Simulation summary

According to DFT-PBE, a 2D form of PbGe₃Se₄ has a hole conductivity effective mass (directional harmonic mean) of 0.262 m_e and a mixing energy relative to isostructural GeSe and PbSe sheets of 15.41 meV atom⁻¹.
As measured, CdO (monteponite, Fm-3m) has a formation enthalpy of -258.2 kJ/mol. At the DFT-PBE level, zinc-blende CdO (remark: doubtful: it includes the strain energy of another functional's geometry) shows a formation energy per atom of -0.96 eV per atom.
At the DFT-PBEsol level, Si₅C (space group I4̄m2) shows a mean atomic volume of 16.3 Å3/atom.
At the DFT-PBEsol level, CaZnCu4 (space group P-6m2) shows an average DOS within approximately ±0.4 eV of the Fermi level of 0.416 states/eV per atom.